Calculated properties

## Pr4Mn2As5 in P-3m1
r²SCAN results
total mag. moment w/o 4f contribution: 0.00 μB per formula unit

## orthorhombic KDyMnSe$_{3}$ in #63
r²SCAN+rVV10 results
total mag. moment w/o 4f contribution: 0.00 μB per formula unit

## pyrochlore Dy$_{2}$Tc$_{2}$O$_{7}$
r²SCAN results
total mag. moment w/o 4f contribution: 0.00 μB per formula unit

## Cs3Ho3US8 in R-3m
r²SCAN+rVV10 results
total mag. moment w/o 4f contribution: 0.00 μB per formula unit

## monoclinic NaPr$_{2}$OsO$_{6}$ in #14
r²SCAN results
total mag. moment w/o 4f contribution: 0.00 μB per formula unit

## HoNi₉In₂ in P4/mbm
r²SCAN results
total mag. moment w/o 4f contribution: 0.00 μB per formula unit

## PrFe4B4 in P42/n
r²SCAN results
total mag. moment w/o 4f contribution: 0.00 μB per formula unit

## monoclinic Ba$_{3}$ErNp$_{2}$O$_{9}$ in #8
r²SCAN results
total mag. moment w/o 4f contribution: 0.00 μB per formula unit

## tetragonal DyTi$_{2}$Ga$_{4}$ in #139
r²SCAN results
total mag. moment w/o 4f contribution: 0.00 μB per formula unit

## triclinic Pm$_{6}$CrSi$_{2}$S$_{14}$ in #1
r²SCAN results
total mag. moment w/o 4f contribution: 0.00 μB per formula unit

## Cu₃HoPb₂Sr₂O₈ in P4/mmm
r²SCAN results
total mag. moment w/o 4f contribution: 0.00 μB per formula unit

## Pb2DyUS6 in R3
r²SCAN+rVV10 results
total mag. moment w/o 4f contribution: 0.00 μB per formula unit